[HSE06] KDy(CO3)2 in C2/c, No. 15, (11-1) slab, outermost layer O (out of CO2), subsurface CO (out of CO2) and K, from the bulk band edges (remark: 4f levels left out): ionisation energy = 7.72 eV
[r²SCAN+rVV10] hexagonal antiperovskite Ba3SbN in P6_3/mmc, No. 194, neutral antimony vacancy (V_Sb), Sb-rich: unrelaxed formation energy E_f = 4.47 eV